DFT results

Task: estimate the ωB97M-V/SMD//B3LYP-D4 result for aqueous Ga-P scission with HCl as the etching species (Ga(OH)2(H2O)-PH2 cluster for GaP) (pathway with the new ligand coordinating to the metal first, 3 additional explicit waters, preformed etchant complex at 1 mol/L) (remark: this method missed its lab check; the change with temperature is unreliable; the metal has fewer neighbors than in many solids, so may react far more easily than its film; the metal may hold too few waters; ωB97M-V's barriers on metals are below measured ones).
Answer: effective activation Gibbs energy at 80 °C (maximum rise above the lowest preceding minimum, reactants included) 74.8 kJ mol⁻¹ and log10 of the Eyring rate constant per bond (s⁻¹) at 80 °C and 1 M preassociated etchant 1.8

Q: What does ωB97M-V/SMD//B3LYP-D4 give for the aqueous cleavage of the Si-H bond of Si(NH2)3-H (a cluster model of hydrogen-rich nitride or polysilazane) by OH⁻ (explicit solvation by 3 further H2O, 1 mol dm⁻³ etchant, by an associative mechanism) (remark: this method missed its lab check; the change with temperature is unreliable)?
A: The effective activation Gibbs energy at 80 °C (maximum rise above the lowest preceding minimum, reactants included) is 75.1 kJ mol⁻¹ and the log10(k_Eyring/s⁻¹) per bond at 80 °C with 1 mol/L etchant is 1.8.

Task: estimate the ωB97M-V/SMD//B3LYP-D4 result for Zr–N bond cleavage in Zr(OH)3-NH2 (a cluster model of an oxidized zirconium nitride surface) by H3PO4 in aqueous solution (3 added explicit waters, c(etchant) = 1 mol/L, via initial addition of the new group to the metal) (remark: this method missed its lab check; the change with temperature is unreliable; the metal has fewer neighbors than in many solids, so may react far more easily than its film; the metal may hold too few waters; ωB97M-V's barriers on metals are below measured ones).
Answer: effective activation Gibbs energy at 80 °C (maximum rise above the lowest preceding minimum, reactants included) 48.2 kJ mol⁻¹, log10(k_Eyring/s⁻¹) per bond at 80 °C with 1 mol/L etchant 5.7, effective activation Gibbs energy at 160 °C (maximum rise above the lowest preceding minimum, reactants included) 49.8 kJ mol⁻¹ and log10(k_Eyring/s⁻¹) per bond at 160 °C with 1 mol/L etchant 6.9

Q: What does ωB97M-V/SMD//B3LYP-D4 give for the aqueous cleavage of the Sb-O bond of Sb(OH)2-OSb(OH)2 (a cluster model of the native oxide of a III-V compound of Sb) by H2O2 (keeping its O-O bond) (explicit solvation by 3 further H2O, 1 mol dm⁻³ etchant, by an associative mechanism) (remark: this method missed its lab check; the change with temperature is unreliable)?
A: The effective activation Gibbs energy at 80 °C (maximum rise above the lowest preceding minimum, reactants included) is 88.1 kJ mol⁻¹ and the log10(k_Eyring/s⁻¹) per bond at 80 °C with 1 mol/L etchant is -0.2.

Q: What does ωB97M-V/SMD//B3LYP-D4 give for the aqueous cleavage of the Si-Ge bond of SiH2(GeH3)-GeH3 (a cluster model of SiGe) by acid hydrolysis with H3O⁺ (3 further explicit waters, etchant at 1 mol/L, direct path with no adduct) (remark: this method missed its lab check; the change with temperature is unreliable; probably too high, as the hydronium must stay beside the bond; ωB97M-V's barriers for Ge and SiGe are far above those from measured etch rates)?
A: The effective activation Gibbs energy at 80 °C (maximum rise above the lowest preceding minimum, reactants included) is 176.6 kJ mol⁻¹, the log10(k_Eyring/s⁻¹) per bond at 80 °C with 1 mol/L etchant is -13.3, the effective activation Gibbs energy at 160 °C (maximum rise above the lowest preceding minimum, reactants included) is 192.7 kJ mol⁻¹ and the log10(k_Eyring/s⁻¹) per bond at 160 °C with 1 mol/L etchant is -10.3.

Q: What does ωB97M-V/SMD//B3LYP-D4 give for Si–O bond cleavage in the silicon oxynitride cluster model Si(NH2)3-OSiH3 by H3PO4 in aqueous solution (explicit solvation by 3 further H2O, 1 mol dm⁻³ etchant, by an associative mechanism) (remark: this method missed its lab check; the change with temperature is unreliable; probably overstates the barrier, as another protonated group would leave first)?
A: The Gibbs energy of activation at 80 °C taken as the largest increase from the reactants or any preceding minimum on or off the reaction path is 116.1 kJ mol⁻¹, the log10(k_Eyring/s⁻¹) per bond at 80 °C with 1 mol/L etchant is -4.3, the Gibbs energy of activation at 160 °C taken as the largest increase from the reactants or any preceding minimum on or off the reaction path is 116.9 kJ mol⁻¹ and the log10(k_Eyring/s⁻¹) per bond at 160 °C with 1 mol/L etchant is -1.1.

Q: What does ωB97M-V/SMD//B3LYP-D4 give for the aqueous oxidation of the Si-Si bond of Si(OH)3-SiH3 (a cluster model of silicon) by H2O2 with H3O⁺ (1 mol dm⁻³ preassociated etchant, 3 further water molecules treated explicitly, oxidation in more than one elementary step) (remark: this method missed its lab check; the change with temperature is unreliable)?
A: The effective activation Gibbs energy at 80 °C (maximum rise above the lowest preceding minimum, reactants included) is 104.0 kJ mol⁻¹ and the log10 of the Eyring rate constant per bond (s⁻¹) at 80 °C and 1 M preassociated etchant is -2.5.

Task: estimate the ωB97M-V/SMD//B3LYP-D4 result for the aqueous cleavage of the Si-C bond of Si(OH)3-CH2SiH3 (a cluster model of SiC or SiCO) by F⁻ (2 further explicit waters, etchant at 1 mol/L, associative path) (remark: this method missed its lab check; the change with temperature is unreliable).
Answer: effective activation Gibbs energy at 80 °C (maximum rise above the lowest preceding minimum, reactants included) 126.8 kJ mol⁻¹ and log10(k_Eyring/s⁻¹) per bond at 80 °C with 1 mol/L etchant -5.9

Task: estimate the ωB97M-V/SMD//B3LYP-D4 result for the aqueous cleavage of the Si-O bond of SiF2-O in the ring SiF2O(SiH2O)3 (a cluster model of SiO2) by F⁻ (explicit solvation by 3 further H2O, 1 mol dm⁻³ etchant, by an associative mechanism) (remark: this method missed its lab check; the change with temperature is unreliable).
Answer: effective activation Gibbs energy at 80 °C (maximum rise above the lowest preceding minimum, reactants included) 54.2 kJ mol⁻¹ and log10(k_Eyring/s⁻¹) per bond at 80 °C with 1 mol/L etchant 4.9

Q: What does ωB97M-V/SMD//B3LYP-D4 give for the aqueous cleavage of the Si-O bond of Si(NHSiH3)(OSiH3)(OH)-OSiH3 (a cluster model of silicon oxynitride) by OH⁻ (3 further explicit waters, etchant at 1 mol/L, associative path) (remark: this method missed its lab check; the change with temperature is unreliable)?
A: The effective activation Gibbs energy at 80 °C (maximum rise above the lowest preceding minimum, reactants included) is 47.2 kJ mol⁻¹ and the log10(k_Eyring/s⁻¹) per bond at 80 °C with 1 mol/L etchant is 5.9.

Task: estimate the ωB97M-V/SMD//B3LYP-D4 result for aqueous-phase Si–H bond breaking induced by HF2⁻ in the Si(SiH3)(SnH3)(OH)–H cluster representing SiGeSn (direct mechanism with no adduct intermediate, 3 additional explicit waters, etchant concentration 1 mol/L) (remark: this method missed its lab check; the change with temperature is unreliable; a lower path may exist).
Answer: effective activation Gibbs energy at 80 °C (maximum rise above the lowest preceding minimum, reactants included) 130.5 kJ mol⁻¹ and log10(k_Eyring/s⁻¹) per bond at 80 °C with 1 mol/L etchant -6.4

Task: estimate the ωB97M-V/SMD//B3LYP-D4 result for aqueous Si-Ge scission with HF as the etching species (Si(GeH3)(OH)2-GeH3 cluster for SiGe) (explicit solvation by 3 further H2O, 1 mol dm⁻³ etchant, by an associative mechanism) (remark: this method missed its lab check; the change with temperature is unreliable; ωB97M-V's barriers for Ge and SiGe are far above those from measured etch rates).
Answer: effective activation Gibbs energy at 80 °C (maximum rise above the lowest preceding minimum, reactants included) 64.6 kJ mol⁻¹ and log10(k_Eyring/s⁻¹) per bond at 80 °C with 1 mol/L etchant 3.3

Q: What does ωB97M-V/SMD//B3LYP-D4 give for the SiH(SiH3)2–Cl + HF reaction in water (Si–Cl cleavage, cluster model of Si following a halogen etch) (explicit solvation by 3 further H2O, 1 mol dm⁻³ etchant, by an associative mechanism) (remark: this method missed its lab check; the change with temperature is unreliable)?
A: The effective activation Gibbs energy at 80 °C (maximum rise above the lowest preceding minimum, reactants included) is 41.9 kJ mol⁻¹ and the log10(k_Eyring/s⁻¹) per bond at 80 °C with 1 mol/L etchant is 6.7.

Q: What does ωB97M-V/SMD//B3LYP-D4 give for Ta–N bond breaking by HF2⁻(aq) in the TaO(OH)2-NHTaO(OH)2 cluster model of an oxidized Ta nitride surface (3 added explicit waters, c(etchant) = 1 mol/L, via initial addition of the new group to the metal) (remark: this method missed its lab check; the change with temperature is unreliable; the metal has fewer neighbors than in many solids, so may react far more easily than its film; the metal may hold too few waters; ωB97M-V's barriers on metals are below measured ones; forms with a further bridge, which can be much lower, were left out)?
A: The effective activation Gibbs energy at 80 °C (maximum rise above the lowest preceding minimum, reactants included) is 52.5 kJ mol⁻¹ and the log10(k_Eyring/s⁻¹) per bond at 80 °C with 1 mol/L etchant is 5.1.

Task: estimate the ωB97M-V/SMD//B3LYP-D4 result for the aqueous cleavage of the Si-O bond of Si(CH3)2(CH2OC(O)(C(CH3)(=CH2)))-OCH2CH3 by acid hydrolysis with H3O⁺ (explicit solvation by 3 further H2O, 1 mol dm⁻³ etchant, by an associative mechanism) (remark: this method missed its lab check; the change with temperature is unreliable).
Answer: effective activation Gibbs energy at 80 °C (maximum rise above the lowest preceding minimum, reactants included) 75.0 kJ mol⁻¹, log10(k_Eyring/s⁻¹) per bond at 80 °C with 1 mol/L etchant 1.8, effective activation Gibbs energy at 160 °C (maximum rise above the lowest preceding minimum, reactants included) 91.5 kJ mol⁻¹ and log10(k_Eyring/s⁻¹) per bond at 160 °C with 1 mol/L etchant 1.9

Q: What does ωB97M-V/SMD//B3LYP-D4 give for the aqueous cleavage of the Si-B bond of Si(OH)3-BH3⁻ (a cluster model of boron-doped silicon) by OH⁻ (dissociative mechanism, 3 additional explicit waters, etchant concentration 1 mol/L) (remark: this method missed its lab check; the change with temperature is unreliable; continuum solvation is poor at so high a charge)?
A: The effective activation Gibbs energy at 80 °C (maximum rise above the lowest preceding minimum, reactants included) is 149.9 kJ mol⁻¹ and the log10(k_Eyring/s⁻¹) per bond at 80 °C with 1 mol/L etchant is -9.3.